GGA-PBE gives a sheet of AsSbSTe2 (+2% biaxial strain in its plane) an average nearest-neighbour interatomic distance of 2.886 Å, a vertical distance between the top and bottom atoms of 6.545 Å, a minimum distance from Sb to its nearest neighbors of 2.920 Å and a maximum first-shell bond length around antimony of 2.984 Å.